amorphous In-Ga-Zn oxide (In:Ga:Zn = 1:3:6), Zn atom (bonded to 4 O; 3.47 Å from the defect) at an O vacancy (charge 0; the missing O was bonded to 1 In, 2 Ga and 1 Zn; nearest metals Ga at 1.6 Å, Ga at 1.7 Å, Zn at 1.8 Å, In at 2.8 Å and Ga at 3.2 Å) | HSE06 on r²SCAN geometries (remark: such values missed their lab check; a learned potential made the glass) | ⁶⁷Zn NQCC (C_Q) 37.1 MHz
a-InGaZnO$_4$ (cooling rate 270 K/ps), Zn atom (bonded to 4 O at 1.88 to 2.11 Å), defect-free, quenched sample 7 | HSE06 on r²SCAN geometries (remark: such values missed their lab check; a learned potential made the glass) | ⁶⁷Zn NQCC (C_Q) 24.9 MHz
amorphous In-Zn oxide (In:Zn = 5:1), Zn atom (bonded to 4 O at 1.93 to 2.04 Å), defect-free, quenched sample 1 | HSE06 on r²SCAN geometries (remark: such values missed their lab check; a learned potential made the glass; the sign means little, as η is near 1) | ⁶⁷Zn NQCC (C_Q) 23.8 MHz
amorphous multicomponent oxide with In, Ga and Zn cations in a mole ratio of 2:1:2, Zn atom (bonded to 4 O; 3.71 Å from the defect) at an O vacancy holding two H (charge +2; as one H on metal and a hydroxyl; the missing O was bonded to 3 In and 1 Ga; nearest metals Ga at 1.8 Å, In at 2.3 Å, In at 2.5 Å, In at 2.5 Å and Ga at 3.6 Å) | HSE06 on r²SCAN geometries (remark: such values missed their lab check; a learned potential made the glass; the sign means little, as η is near 1) | ⁶⁷Zn NQCC (C_Q) -25.1 MHz
amorphous In-Zn mixed oxide with a molar In-to-Zn ratio of 1:3, Zn atom (neighbours O at 2.00, 2.02, 2.12 and 2.39 Å; H at 1.62 Å; nearest metal Zn at 2.81 Å; 1.62 Å from the defect) at an O vacancy holding two H (charge 0; as two H on metals; the missing O was bonded to 1 In and 3 Zn; nearest metals Zn at 2.1 Å, Zn at 2.1 Å, Zn at 2.3 Å, In at 2.3 Å and Zn at 3.2 Å) | DFT-r2SCAN (remark: such values missed their lab check; a learned potential made the glass) | ⁶⁷Zn NQCC (C_Q) -16.6 MHz | asymmetry parameter of the nuclear quadrupole interaction 0.53
amorphous multicomponent oxide with In, Ga and Zn cations in a mole ratio of 1:4:1, Zn atom (bonded to 4 O; 3.38 Å from the defect) at an O vacancy holding one H (charge +1; as H on metal; the missing O was bonded to 1 In and 2 Ga; nearest metals Ga at 1.7 Å, Ga at 1.9 Å, In at 2.2 Å, Ga at 3.4 Å and In at 3.4 Å) | DFT-r2SCAN (remark: such values missed their lab check; a learned potential made the glass) | ⁶⁷Zn NQCC (C_Q) 24.3 MHz | asymmetry parameter of the nuclear quadrupole interaction 0.82
amorphous multicomponent oxide with In, Ga and Zn cations in a mole ratio of 1:1:4, Zn atom (bonded to 4 O; 3.43 Å from the defect) at an O vacancy (charge 0; the missing O was bonded to 1 Ga and 2 Zn; nearest metals Ga at 1.5 Å, Zn at 1.7 Å, Zn at 1.7 Å, Zn at 3.4 Å and Zn at 3.4 Å) | DFT-r2SCAN (remark: such values missed their lab check; a learned potential made the glass) | ⁶⁷Zn NQCC (C_Q) 22.9 MHz | asymmetry parameter of the nuclear quadrupole interaction 0.74
amorphous In-Ga-Zn oxide (In:Ga:Zn = 1:2:1), Zn atom (bonded to 4 O at 1.90 to 2.08 Å), defect-free, quenched sample 4 | r²SCAN with semicore states (remark: such values missed their lab check; a learned potential made the glass) | ⁶⁷Zn NQCC (C_Q) -25.0 MHz